Simulation summary

With r²SCAN, we obtain for Ti-for-Ni substitution at the Σ7 (321)[-111] STGB of CsCl-type NiAl (substituted for the most compressed Ni atom, one solute atom per 0.92 nm² of grain boundary) (remark: not checked against measurements) a solute segregation energy, referenced to a substitutional site in bulk NiAl (negative values favour segregation) of 0.21 eV.